Task: estimate the DD-PBE0 on HSE06 geometries result for the H–vacancy complex (H_{i}–V_{Mg}) in rock-salt magnesium monoxide (0 charge state, total spin 1/2, approximate point group C_4v) (remark: HSE06, which gave the structure, may spread the hole too far).
Answer: net spin on all the H atoms 0.00 electrons, net spin on all the Mg atoms -0.01 electrons and net spin on all the O atoms 1.01 electrons

Task: estimate the PBEsol on HSE06 geometries result for the H–N complex (H_{i}–N_{O}) in anatase (titanium(IV) oxide) (net charge +1, electron spin 1/2, roughly Cs local symmetry) (remark: this charge is never the stable one).
Answer: net spin on all the H atoms 0.05 electrons, net spin on all the N atoms 0.67 electrons, net spin on all the O atoms 0.30 electrons and net spin on all the Ti atoms -0.02 electrons

Q: What does HSE06 give for interstitial H in monoclinic HfO2 (P21/c) (charge 0, spin 1/2, about C1 symmetry) (remark: this charge is never the stable one)?
A: The net spin on all the H atoms is 0.61 electrons, the net spin on all the Hf atoms is 0.06 electrons and the net spin on all the O atoms is 0.34 electrons.

Task: estimate the HSE06 result for the H–N complex (H_{i}–N_{O}) in zircon-type hafnium(IV) silicate (-1 charge state, S = 1/2, symmetry close to C1) (remark: this charge is never the stable one).
Answer: net spin on all the H atoms 0.01 electrons, net spin on all the Hf atoms 0.69 electrons, net spin on all the N atoms 0.00 electrons, net spin on all the O atoms 0.25 electrons and net spin on all the Si atoms 0.04 electrons

Q: What does PBEsol on HSE06 geometries give for H in an interstitial position in ordered Hf0.5Zr0.5O2 (Pc, monoclinic) (spin-1/2 center of approximate C1 symmetry in the 0 charge state, polar o-phase, Hf and Zr ordered on alternate (001) planes) (remark: this charge is never the stable one)?
A: The net spin on all the H atoms is 0.18 electrons, the net spin on all the Hf atoms is 0.11 electrons, the net spin on all the O atoms is 0.28 electrons and the net spin on all the Zr atoms is 0.42 electrons.

Q: What does r²SCAN on HSE06 geometries give for the H–N complex (H_{i}–N_{O}) in sinoite (disilicon dinitride oxide) (net charge +1, electron spin 1/2, roughly Cs local symmetry)?
A: The net spin on all the H atoms is 0.02 electrons, the net spin on all the N atoms is 0.96 electrons, the net spin on all the O atoms is 0.05 electrons and the net spin on all the Si atoms is -0.03 electrons.

Q: What does r²SCAN on HSE06 geometries give for the H–vacancy complex (H_{i}–V_{In}) in bixbyite indium sesquioxide (net charge -1, electron spin 1/2, host In site with 6 bonds to O averaging 2.19 Å, symmetry close to C1) (remark: this charge is never the stable one)?
A: The net spin on all the H atoms is 0.00 electrons, the net spin on all the In atoms is -0.02 electrons and the net spin on all the O atoms is 1.03 electrons.

Task: estimate the r²SCAN on HSE06 geometries result for H in an interstitial position in β-trisilicon tetranitride (P63/m, hexagonal) (0 charge state, spin 1/2, near-C3h symmetry) (remark: this charge is never the stable one).
Answer: net spin on all the H atoms 0.79 electrons, net spin on all the N atoms 0.21 electrons and net spin on all the Si atoms 0.00 electrons

Task: estimate the DD-PBE0 on HSE06 geometries result for N on O's site next to interstitial H in wurtzite ZnO (P63mc) (charge +1, spin 1/2, about Cs symmetry).
Answer: net spin on all the H atoms 0.05 electrons, net spin on all the N atoms 0.71 electrons, net spin on all the O atoms 0.17 electrons and net spin on all the Zn atoms 0.07 electrons

Task: estimate the r²SCAN on HSE06 geometries result for a vacancy of O next to interstitial H in α-quartz SiO2 (P3221) (charge 0, spin 1/2, about C1 symmetry) (remark: this charge is never the stable one).
Answer: net spin on all the H atoms 0.00 electrons, net spin on all the O atoms 0.36 electrons and net spin on all the Si atoms 0.64 electrons

Q: What does r²SCAN on HSE06 geometries give for H in an interstitial position in monoclinic zirconium oxide (P21/c, monoclinic) (0 charge state, S = 1/2, symmetry close to C1) (remark: this charge is never the stable one)?
A: The net spin on all the H atoms is 0.01 electrons, the net spin on all the O atoms is 0.30 electrons and the net spin on all the Zr atoms is 0.69 electrons.